trigonal ScZr2N3(10-10) (P-3m1), 11.1 Å film by DFT (PBEsol) → WF 3.99 eV
tetragonal YPtZnAl2(100) (I4mm), 10.2 Å film by r2SCAN meta-GGA → WF 4.25 eV
Hf2PSe (R3m), (11-20) surface, 5.4 Å film by HSE06 hybrid DFT → WF 3.64 eV
monoclinic FeTi2Si2(010) (C2/m), 7.5 Å film by DFT (PBEsol) → WF 4.52 eV
monoclinic Mg7In2Ga2(100) (C2/m), 6.8 Å film by HSE06 hybrid DFT → WF 3.82 eV
cubic TiRuFeAl(110) (F-43m), 8.4 Å film by DFT (PBEsol) → WF 4.68 eV
BaNiAuP (P4/nmm), (100) surface, 7.7 Å film by r2SCAN meta-GGA → WF 3.38 eV
tetragonal Ti2RuB2(100) (P4/mbm), 11.6 Å film by HSE06 hybrid DFT → WF 3.79 eV
tetragonal Fe8Ir(110) (I4/mmm), 12.1 Å film by vdW-DF-C09 → WF 4.57 eV
Nb5Pd4As4, film, in (110) orientation,, about 7 Å thick, with Au for the outermost Pd by optB88-vdW → WF 4.98 eV
CaIrO3, film, in (001) orientation,, about 10 Å thick by DFT (PBEsol) → WF 4.51 eV
LuPtAl (Pnma), (001) surface, 11.5 Å film by r²SCAN+SOC → WF 3.44 eV
Mo2C (Pnnm), (010) surface, 5.2 Å film by HSE06 hybrid DFT → WF 3.54 eV [expt.: Mo2C (phase not stated): work function 4.74 eV]
rock-salt SnSe(110), 14.7 Å film by DFT (PBEsol) → WF 4.14 eV [expt.: SnSe (Pnma): work function 3.9 eV]
tetragonal ZrPd5In4(110) (P4/mmm), 9.4 Å film by HSE06 hybrid DFT → WF 4.34 eV
orthorhombic Mg4La2PtCu(010) (Amm2), 10.8 Å film by mBEEF → WF 3.29 eV
Pd(311), 8.2 Å film by vdW-DF-C09 → WF 5.07 eV [expt.: Pd (Fm-3m): work function 5 eV (polycrystal, outgassed and annealed at high temperature in high vacuum)]
ScTiGe4, film, in (010) orientation,, about 9 Å thick (on the ordered crystal's own axes), with La for the outermost Sc by DFT (PBEsol) → WF 3.84 eV
tetragonal TiTa2NbC4(110) (P4mm), 11.0 Å film by DFT (PBEsol) → WF 3.70 eV
monoclinic InSbTe4(010) (C2/m), 8.6 Å film by HSE06 hybrid DFT → WF 5.00 eV
YScPd2, film, in (110) orientation,, about 7 Å thick by MS-B86bl → WF 3.28 eV
Zr2Sn (P63/mmc), (10-10) surface, 8.7 Å film by HSE06 hybrid DFT → WF 3.97 eV
LaZnGa3, film, in (100) orientation,, about 9 Å thick, with In for the outermost Ga by r2SCAN meta-GGA → WF 4.06 eV
Ba2Sr7, film, in (10-11) orientation,, about 10 Å thick ({811} on the underlying cubic axes), with Y for the outermost Sr by HSE06 hybrid DFT → WF 2.60 eV